First-principles data

Crystal & Symmetry & System & Theory & Remark & Result \\
\hline
adsorbed SiCl$_{4}$ on Si-terminated C54-TiSi$_{2}$(111) & - & - & detailed balance with unit sticking on r²SCAN+rVV10//rev-vdW-DF2 & the same calculation in rev-vdW-DF2 missed its lab check on binding energies & log10 of the desorption rate constant in s⁻¹ at 200 °C 12.2; log10 of the desorption rate constant in s⁻¹ at 300 °C 12.7; log10 of the desorption rate constant in s⁻¹ at 400 °C 13.0 \\
wurtzite InN & P6$_{3}$mc, #186 & La substituting for In (La$_\text{In}$), with the pure elements as reservoirs & HSE06 & an unsure finite-size correction; a hybrid suits this metal reservoir poorly; not checked against measurements & midgap formation energy -2.45 eV; thermodynamically stable charge state at E$_{F}$ = E$_{VBM}$ + E$_{g}$/2 0.00 e; defect formation energy of the 0 charge state for E$_{F}$ at the valence band edge -2.45 eV \\
F_O in amorphous In-Ga-Zn-O (In:Ga:Zn = 5:1:6) & - & charge +1, as a fluoride ion, with F bonded to In at 2.10 Å, In at 2.20 Å, Zn at 2.34 Å & r2SCAN & a learned potential made the glass & highest defect-mode frequency in the harmonic, fixed-host approximation 417 cm^-1; Bader effective charge of that F -0.80 e \\
reaction Mo(PhEt)2* + O* → Mo(PhEt)* + cyclo[C(CH2CH3)(O)CHCHCHCHCH]* on Mo(321) & - & PhEt: ethylbenzene & r²SCAN+rVV10//rev-vdW-DF2 & the same calculation in rev-vdW-DF2 missed its lab check; close to its periodic image, so may depend on the cell's size; the saddle is only one stage's, and another may be higher; DFT didn't follow the whole path & ΔE‡ from the separately adsorbed reactants 2.44 eV \\
non-crystalline HfO$_{2}$ with 6.7 surface OH groups per square nanometer & - & MoO2Cl2 adsorbed, 1.19 nm² cell & transition-state theory on optB88-vdW//r²SCAN+rVV10 & not checked against measurements; one patch of a glass that a learned potential made & Arrhenius desorption activation energy of the intact molecule at 250 °C 1.59 eV; log10 of the rate constant for non-dissociative desorption in s⁻¹ at 150 °C -0.6; log10 of the rate constant for non-dissociative desorption in s⁻¹ at 250 °C 3.0; log10 of the rate constant for non-dissociative desorption in s⁻¹ at 350 °C 5.5; log10 of the rate constant for non-dissociative desorption in s⁻¹ at 450 °C 7.2 \\
gaseous CoI & - & name: cobalt monoiodide & B2GP-PLYP-D3(BJ)//ωB97X-D3(BJ) & not checked against measurements; a ground state's spin is unsure & adiabatic electron affinity (AEA) 0.99 eV \\
Si-for-Ru substitution in amorphous Ru$_{70}$Ta$_{30}$ & - & mean over sites & r2SCAN & not checked against measurements; a learned potential made the glass; sites were chosen for an easy hop of the host's atom & attractive interaction energy with a neighbouring Ru vacancy (negative if repulsive) 0.12 eV; E$_{m}$ into a neighbouring V_Ru 0.36 eV \\
Ba-doped Pbcn HfO$_{2}$ (3.12 cat.% Ba) with compensating O vacancies on 1.56% of O sites & - & clamped to the polar phase's (001) plane at -1% biaxial strain, in its own lowest orientation, one quasi-random Hf31BaO63 cell & r²SCAN+rVV10 & - & ECN of Ba 6.1; d$_{mean}$(Ba), bond length 2.586 Å; ECN of Hf 5.7; d$_{mean}$(Hf), bond length 2.080 Å; ECN of O 2.8; d$_{mean}$(O), bond length 2.081 Å \\